DFT results

DFT-LDA predicts that a neutral Ni monovacancy (site 1 of 4) in Ni9MoTi2 in No. 123 (48-atom cell, from the pure elements) (remark: doubtful: it includes the strain energy of another functional's geometry) has a ΔE_f of 1.94 eV.

v2-sregTM predicts that a neutral Zr vacancy (site 3 of 3) in Zr3MoSi2 in Pmc21 (24-atom cell) has a D(E) averaged from about 0.4 eV below to about 0.4 eV above E_F of 0.797 states/eV per atom.

GGA-PBEsol predicts that a neutral Sb vacancy (2-fold site) in Sb2SeTe2 in Pnma (40-atom cell) has an average outward displacement of the defect's nearest neighbors of -1.210 angstrom and a max. displacement of host atoms of 1.210 angstrom.

HSE predicts that AlRu4Ti3 in No. 139 has a D(E) averaged from about 0.2 eV below to about 0.2 eV above E_F of 0.289 states/eV per atom.

r²SCAN predicts that ordered Zr3Se0.5S1.5 in No. 38 has a heat of formation of -1.38 eV atom⁻¹.

optB88-vdW gives CsCl-type AlPd a D(E) averaged from about 0.4 eV below to about 0.4 eV above E_F of 0.335 states/eV per atom.

SOGGA11 predicts that a neutral P monovacancy (site 1 of 3) in Ni3RuY2P4 in No. 115 (30-atom cell, from the pure elements) (remark: doubtful: it includes the strain energy of another functional's geometry) has a ΔE_f of 0.56 eV.

v2-sregTM predicts that a (10-10)-oriented surface of Al3Ga2PtSc3 in No. 189 (5.8 Å film) has an electron work function of 3.72 eV.

HSE predicts that a (010)-oriented surface of Ga6CuPd5 in No. 65 (19.5 Å film) (remark: doubtful: it includes the strain energy of another functional's geometry) has a surface energy of 0.88 J m-2.

GGA-PBEsol gives VAgSrTe3 in No. 11 a net spin moment of 0.34 μB per atom.

r²SCAN predicts that a (100)-oriented surface of CuRuSr2O6 in No. 87 (10.5 Å film) (remark: doubtful) has a surface energy of 0.96 J m-2.

GGA-PBEsol gives C incorporated on the B sublattice (3-fold site) in Mn2TaB4 in No. 71 (1 in 20) an energy of substitution of 1.93 eV.